| Formula | Space group | Case | Method | Remark | Result |
|---|---|---|---|---|---|
| melt-quenched amorphous InGaZnO4 (quench rate 270 K/ps) | - | O atom (bonded to 1 In and 3 Ga; 3.68 Å from the defect) at an O vacancy holding one H (charge -1; as H on metal; the missing O was bonded to 1 In, 1 Ga and 1 Zn; nearest metals Zn at 1.5 Å, Ga at 2.0 Å, In at 2.8 Å, In at 3.2 Å and Ga at 3.3 Å) | DFT-r2SCAN | such values missed their lab check; a learned potential made the glass; it may ionize in a larger cell; metals trap two of the electrons, and in HSE06 such forms are almost never as stable as charge +1 | ¹⁷O quadrupole coupling C_Q (eQV_zz/h) 2.05 MHz; quadrupolar asymmetry parameter η_Q 0.51 |
| O-precovered Ru(0001) (θ_O = 0.25 ML, hcp hollows, 2×2) with F adsorbed at 4.0 atoms/nm² | - | removal of one surface atom as RuO2F2(g), 1.01 nm² cell | rev-vdW-DF2//r2SCAN+rVV10 | not checked against measurements; an upper bound | E_removal (easiest site found, any ligands from the surface) 8.04 eV |
| α-quartz SiO2 | P3_221, no. 154 | sulfur-on-oxygen substitution next to the oxygen self-interstitial, charge -2, atom: Si with 3 O at 1.65 to 1.67 Å and 1 S at 1.97 Å, 2.0 Å from the defect | DFT-r2SCAN | - | Si Bader charge q (ground state) 3.05 e; change in Si Bader charge relative to the perfect crystal -0.18 e |